Computed values

ωB97X-D3(BJ) gives the transition state of the gas-phase ligand exchange Pt(MeCp)(CH3)3 + AlH3 → PtH(CH3)3 + AlH2(MeCp) (singlet PES, step 1/2) a Pt-C internuclear distance for the bond broken in going from reactants to products of 2.32 Å, a platinum-carbon bond order from Mayer analysis for the bond that the reaction breaks of 0.94, an Al-H internuclear distance for the bond broken in going from reactants to products of 1.59 Å, an aluminum-hydrogen bond order from Mayer analysis for the bond that the reaction breaks of 0.82, a distance between the Pt and H atoms that become bonded in the reaction of 2.66 Å and a Pt-H MBO (bond formed on reaction) of 0.11.
ωB97X-D3(BJ) predicts that the gas-phase protolysis Pt(MeCp)(CH3)3 + HCOOH → Pt(HCOO)(MeCp)(CH3)2 + CH4 has a first reactant's reacting Pt–C bond length of 2.05 Å, a Mayer bond order (MBO) of the reactive Pt–C bond in the first reactant of 0.95, a Pt partial charge in the first reactant (Hirshfeld scheme) of 0.49 e, a H–O interatomic distance for the bond undergoing reaction in the second reactant of 0.97 Å and a MBO(H–O) for the reacting bond in the second reactant of 0.95.
PBE0-D3(BJ) gives gaseous Pt(CO)3(PH3) an interatomic distance between the central platinum atom and the carbon atom of the ligand of 1.932 Å, an interatomic distance between the central platinum atom and the phosphorus atom of the ligand of 2.343 Å, an IAO atomic charge at the Pt centre of 0.68 e and a QTAIM atomic charge q(Pt) at the central atom of 0.14 e.
ωB97X-D3(BJ) gives the gas-phase ligand exchange Pt(MeCp)(CH3)3 + AlH3 → PtH(CH3)3 + AlH2(MeCp) a first reactant's reacting Pt–C bond length of 2.31 Å, a Mayer bond order (MBO) of the reactive Pt–C bond in the first reactant of 1.36, a Pt partial charge in the first reactant (Hirshfeld scheme) of 0.49 e, an Al–H interatomic distance for the bond undergoing reaction in the second reactant of 1.59 Å, a MBO(Al–H) for the reacting bond in the second reactant of 0.95 and a Hirshfeld atomic charge q(Al) in the second reactant of 0.49 e.
ωB97X-D3(BJ) predicts that the gas-phase ligand exchange Pt(MeCp)(CH3)3 + AlCl3 → Pt(CH3)3Cl + Al(MeCp)Cl2 has a first reactant's reacting Pt–C bond length of 2.31 Å, a Mayer bond order (MBO) of the reactive Pt–C bond in the first reactant of 1.36, a Pt partial charge in the first reactant (Hirshfeld scheme) of 0.49 e, an Al–Cl interatomic distance for the bond undergoing reaction in the second reactant of 2.07 Å, a MBO(Al–Cl) for the reacting bond in the second reactant of 1.27 and a Hirshfeld atomic charge q(Al) in the second reactant of 0.54 e.
ωB97X-D3(BJ) gives the product complex of the gas-phase ligand exchange Pt(CH3)3Cp + AlH3 → PtH(CH3)2Cp + AlH2(CH3) (singlet) a Pt-C internuclear distance for the bond broken in going from reactants to products of 3.94 Å, a platinum-carbon bond order from Mayer analysis for the bond that the reaction breaks of 0.00, an Al-H internuclear distance for the bond broken in going from reactants to products of 2.06 Å, an aluminum-hydrogen bond order from Mayer analysis for the bond that the reaction breaks of 0.17, a distance between the Pt and H atoms that become bonded in the reaction of 1.56 Å and a Pt-H MBO (bond formed on reaction) of 0.70.
ωB97X-D3(BJ) gives the transition state of the gas-phase ligand exchange Pt(MeCp)(CH3)3 + BH3 → PtH(MeCp)(CH3)2 + BH2CH3 (singlet-state reaction) a distance between the Pt and C atoms of the bond being broken of 2.07 Å, a Mayer bond index of the breaking Pt···C bond of 0.79, a distance between the B and H atoms of the bond being broken of 1.22 Å, a Mayer bond index of the breaking B···H bond of 0.82, a length of the developing platinum–hydrogen bond of 2.11 Å and a Pt–H Mayer bond order (forming bond) of 0.12.
ωB97X-D3(BJ) predicts that the gas-phase insertion Pt(CH3)2(cod) + SiCl2 → Pt(SiCl2CH3)(CH3)(cod) (cod: 1,5-cyclooctadiene) has an interatomic distance of the former Pt–C bond in the product of 3.62 Å, a Mayer bond order (MBO) of the cleaved Pt–C bond in the product of 0.00, a length of the newly formed Pt–Si bond in the product of 2.29 Å, a Mayer's bond order for the new platinum-silicon bond in the reaction product of 0.91, a length of the newly formed Si–C bond in the product of 1.86 Å and a Mayer's bond order for the new silicon-carbon bond in the reaction product of 1.17.
ωB97X-D3(BJ) gives the protolytic elimination of CH₃CHCH₂ from Pt(CH₂CHCH₂)₂ + CH₃OH to form Pt(CH₂CHCH₂)(CH₃O) in the gas phase a first reactant's reacting Pt–C bond length of 2.11 Å, a Mayer bond order (MBO) of the reactive Pt–C bond in the first reactant of 1.77, a Pt partial charge in the first reactant (Hirshfeld scheme) of 0.27 e, a H–O interatomic distance for the bond undergoing reaction in the second reactant of 0.96 Å and a MBO(H–O) for the reacting bond in the second reactant of 0.98.
ωB97X-D3(BJ) gives the gas-phase ligand exchange Pt(MeCp)(CH3)3 + Al(CH3)2Cl → Pt(MeCp)(CH3)2Cl + Al(CH3)3 a first reactant's reacting Pt–C bond length of 2.05 Å, a Mayer bond order (MBO) of the reactive Pt–C bond in the first reactant of 0.95, a Pt partial charge in the first reactant (Hirshfeld scheme) of 0.49 e, an Al–Cl interatomic distance for the bond undergoing reaction in the second reactant of 2.11 Å, a MBO(Al–Cl) for the reacting bond in the second reactant of 1.14 and a Hirshfeld atomic charge q(Al) in the second reactant of 0.58 e.
ωB97X-D3(BJ) gives the reactant complex of the gas-phase ligand exchange Pt(MeCp)(CH3)3 + AlI3 → Pt(MeCp)(CH3)2I + Al(CH3)I2 (spin-zero state) a Pt-C internuclear distance for the bond broken in going from reactants to products of 2.04 Å, a platinum-carbon bond order from Mayer analysis for the bond that the reaction breaks of 1.01, an Al-I internuclear distance for the bond broken in going from reactants to products of 2.53 Å, an aluminum-iodine bond order from Mayer analysis for the bond that the reaction breaks of 0.93, a distance between the Pt and I atoms that become bonded in the reaction of 2.77 Å and a Pt-I MBO (bond formed on reaction) of 0.38.
ωB97X-D3(BJ) predicts that the gas-phase ligand exchange Pt(MeCp)(CH3)3 + AlH3 → PtH(MeCp)(CH3)2 + AlH2(CH3) has a first reactant's reacting Pt–C bond length of 2.05 Å, a Mayer bond order (MBO) of the reactive Pt–C bond in the first reactant of 0.95, a Pt partial charge in the first reactant (Hirshfeld scheme) of 0.49 e, an Al–H interatomic distance for the bond undergoing reaction in the second reactant of 1.59 Å, a MBO(Al–H) for the reacting bond in the second reactant of 0.95 and a Hirshfeld atomic charge q(Al) in the second reactant of 0.49 e.
ωB97X-D3(BJ) predicts that the transition state of the gas-phase silylation Pt(MeCp)(CH3)3 + SiH4 → Pt(SiH3)(CH3)3 + MeCpH (singlet path; MeCpH: 1-methylcyclopentadiene) has a distance between the Pt and C atoms of the bond being broken of 2.22 Å, a Mayer bond index of the breaking Pt···C bond of 0.88, a distance between the H and Si atoms of the bond being broken of 2.06 Å, a Mayer bond index of the breaking H···Si bond of 0.28, a length of the developing platinum–silicon bond of 2.44 Å and a Pt–Si Mayer bond order (forming bond) of 0.63.
ωB97X-D3(BJ) predicts that the transition state of the gas-phase protolysis Pt(MeCp)(CH3)3 + HCl → Pt(MeCp)(CH3)2Cl + CH4 (singlet PES, step 2/2) has a Pt-C internuclear distance for the bond broken in going from reactants to products of 2.56 Å, a platinum-carbon bond order from Mayer analysis for the bond that the reaction breaks of 0.33, a H-Cl internuclear distance for the bond broken in going from reactants to products of 2.30 Å, a hydrogen-chlorine bond order from Mayer analysis for the bond that the reaction breaks of 0.13, a distance between the Pt and Cl atoms that become bonded in the reaction of 3.23 Å and a Pt-Cl MBO (bond formed on reaction) of 0.27.
ωB97X-D3(BJ) predicts that the gas-phase ligand exchange Pt(MeCp)(CH3)3 + Si2H6 → PtH(MeCp)(CH3)2 + CH3SiH2SiH3 has a first reactant's reacting Pt–C bond length of 2.05 Å, a Mayer bond order (MBO) of the reactive Pt–C bond in the first reactant of 0.95, a Pt partial charge in the first reactant (Hirshfeld scheme) of 0.49 e, a Si–H interatomic distance for the bond undergoing reaction in the second reactant of 1.49 Å, a MBO(Si–H) for the reacting bond in the second reactant of 0.95 and a second reactant's Hirshfeld charge on the reaction-site silicon atom of 0.2 e.
ωB97X-D3(BJ) predicts that gaseous PtMe2 (name: dimethylplatinum) has a platinum–carbon distance (centre to ligand) of 1.971 Å and an angle subtended at Pt by two C atoms of 102 deg.